Compound; Symmetry; Case; Functional; Remark; Total spin moment ms of the cell [Bohr magnetons]; Largest local magnetic moment (spin contribution) [Bohr magnetons]
chalcopyrite CdGeP2; -; Ta_{Ge}, substituted fraction x = 1/8; r2SCAN; -; 1; 0.446
RbFeS2O8; P-3; N substituting for O (4-fold site), 1 in 24; r²SCAN+rVV10; not the ground state; 16; 4.096